Task: estimate the LDA result for TiNbC2 (space group No. 123).
Answer: density of electronic states g(E) within roughly 0.2 eV on either side of the Fermi level 0.312 states/eV per atom and average band velocity magnitude at EF 6.489 10⁵ m/s

Task: estimate the PET-OMat-S (machine-learned potential) result for CuS (space group Cccm).
Answer: energy relative to the P42/mmc phase -0.01 meV/atom

Task: estimate the LDA result for FeS (space group P4/nmm) (+1.6% biaxial strain in the (001) plane) (remark: doubtful: differences from other cells or methods may come from unequal k-meshes, smearings or other settings; without LO-TO splitting).
Answer: highest-frequency Γ mode without LO–TO splitting 424 1/cm

Q: What does rev-vdW-DF2 give for Cd3SSe2 (space group Immm)?
A: The heat of formation is -0.56 eV per atom.